First-principles data

hexagonal BaRh2In (space group P6_3/mmc) by optB88-vdW → electronic density of states near the Fermi level (within about 0.2 eV) 0.745 states/eV per atom
cubic ZrAu2Al (110) (space group Fm-3m), 9.3 Å slab by WC → electronic density of states near the Fermi level (within about 0.2 eV) 0.648 states/eV per atom
Ni2AuZn (space group Pmmn), (100) surface, 6.4 Å film by LDA → electronic density of states near the Fermi level (within about 0.2 eV) 1.172 states/eV per atom
orthorhombic TiNiP (001) (space group Pnma), 10.3 Å slab by HSE06 → electronic density of states near the Fermi level (within about 0.2 eV) 0.512 states/eV per atom
Heusler MgNi2Sb (110), 4.3 Å slab by r2SCAN+rVV10 (remark: doubtful) → electronic density of states near the Fermi level (within about 0.2 eV) 0.635 states/eV per atom
rhombohedral CrIr2Pd (space group R-3m) by vdW-DF-C09 → electronic density of states near the Fermi level (within about 0.2 eV) 0.857 states/eV per atom, average vF 4.868 10⁵ m/s
cubic YPd2Sn (110) (space group Fm-3m), 7.1 Å slab by GGA-PBEsol → electronic density of states near the Fermi level (within about 0.2 eV) 0.398 states/eV per atom
cubic Mn2Rh6B (111) (space group Fm-3m), 17.9 Å slab by GGA-PBEsol → electronic density of states near the Fermi level (within about 0.2 eV) 1.209 states/eV per atom, spin polarization around the Fermi energy 40.58 %, largest single-site spin moment (m_max) 3.906 μB
monoclinic Ta3MoN4 (110) (space group P2/m), 7.5 Å slab by GGA-PBEsol → electronic density of states near the Fermi level (within about 0.2 eV) 0.493 states/eV per atom
CuIn2Sb2 (space group P21/c), (001) surface, 11.2 Å film by r2SCAN+D4+SOC → electronic density of states near the Fermi level (within about 0.2 eV) 0.339 states/eV per atom
rhombohedral Sc4IrNi2 (space group R-3m) by mBEEF → electronic density of states near the Fermi level (within about 0.2 eV) 0.473 states/eV per atom
rhombohedral Y4RuCu2Zn (space group R-3m) by GGA-PBEsol → electronic density of states near the Fermi level (within about 0.2 eV) 0.669 states/eV per atom, polycrystalline shear modulus in the Voigt-Reuss-Hill approximation 36.66 GPa, Hill-averaged Young's modulus 96.07 GPa, stiffness matrix element C11 134.2 GPa, stiffness matrix element C12 63.56 GPa, stiffness matrix element C13 54.37 GPa
orthorhombic dinickel boride (001) (space group Pnma), 12.5 Å slab by GGA-PBEsol → electronic density of states near the Fermi level (within about 0.2 eV) 0.598 states/eV per atom
tetragonal Mg4ZrZn5 (110) (space group P4/mmm), 9.1 Å slab by r²SCAN → electronic density of states near the Fermi level (within about 0.2 eV) 0.432 states/eV per atom
C54 TiGe2 (space group Fddd), (110) surface, 8.6 Å film by GGA-PBEsol → electronic density of states near the Fermi level (within about 0.2 eV) 0.584 states/eV per atom
RuCuAl3 (space group I4mm) by r²SCAN → electronic density of states near the Fermi level (within about 0.2 eV) 0.228 states/eV per atom
Ti3Ge2 (space group P4/mbm), (100) surface, 10.1 Å film by MS0 → electronic density of states near the Fermi level (within about 0.2 eV) 0.995 states/eV per atom
tetragonal FePt2 (001) (space group I4_1/amd), 23.0 Å slab by r²SCAN → electronic density of states near the Fermi level (within about 0.2 eV) 0.704 states/eV per atom, spin polarization around the Fermi energy -35.91 %, largest single-site spin moment (m_max) 3.605 μB
CaAuAgIn (space group F-43m), (110) surface, 7.3 Å film by r2SCAN+rVV10 (remark: doubtful) → electronic density of states near the Fermi level (within about 0.2 eV) 0.332 states/eV per atom
tetragonal NbNi2Al (110) (space group P4/mmm), 13.7 Å slab by HSE06 → electronic density of states near the Fermi level (within about 0.2 eV) 0.415 states/eV per atom
tetragonal Mg5PdAg4 (space group P4/mmm) by r2SCAN+SOC → electronic density of states near the Fermi level (within about 0.2 eV) 0.296 states/eV per atom
rhombohedral Ta2NbWC4 (11-20) (space group R3m), 6.2 Å slab by GGA-PBEsol → electronic density of states near the Fermi level (within about 0.2 eV) 0.486 states/eV per atom
V3C, (100)-cut slab, ≈8 Å thick, V → Nb substitution at the outermost V sites by r²SCAN → electronic density of states near the Fermi level (within about 0.2 eV) 0.641 states/eV per atom
tetragonal CaY2Au3 (101) (space group P4/mmm), 10.1 Å slab by optB88-vdW → electronic density of states near the Fermi level (within about 0.2 eV) 0.781 states/eV per atom
tetragonal Ti4Nb4Zn (100) (space group I4/mmm), 9.4 Å slab by LDA → electronic density of states near the Fermi level (within about 0.2 eV) 1.343 states/eV per atom
orthorhombic Pt3Cu2In (010) (space group Cmmm), 6.0 Å slab by r²SCAN → electronic density of states near the Fermi level (within about 0.2 eV) 0.443 states/eV per atom
tetragonal Fe3Co2Pd (101) (space group P4/mmm), 10.4 Å slab by optB88-vdW → electronic density of states near the Fermi level (within about 0.2 eV) 0.759 states/eV per atom, spin polarization around the Fermi energy -61.24 %, largest single-site spin moment (m_max) 3.058 μB
cubic ScZrPtPd (110) (space group F-43m), 9.3 Å slab by MS1 → electronic density of states near the Fermi level (within about 0.2 eV) 0.807 states/eV per atom
Pd2Te, (001)-cut slab, ≈12 Å thick, Pd → Ni substitution at the outermost Pd sites by SCAN+rVV10 → electronic density of states near the Fermi level (within about 0.2 eV) 0.670 states/eV per atom
tetragonal Mg5Rh4Pd (110) (space group P4/mmm), 8.8 Å slab by r²SCAN (remark: doubtful) → electronic density of states near the Fermi level (within about 0.2 eV) 0.503 states/eV per atom
tetragonal ZrMnGe (space group I4/mmm) by LDA → electronic density of states near the Fermi level (within about 0.2 eV) 0.979 states/eV per atom, spin polarization around the Fermi energy -32.01 %, largest single-site spin moment (m_max) 3.035 μB
rhombohedral In2CoNiSb2 (11-20) (space group R3m), 8.7 Å slab by rev-vdW-DF2 → electronic density of states near the Fermi level (within about 0.2 eV) 0.645 states/eV per atom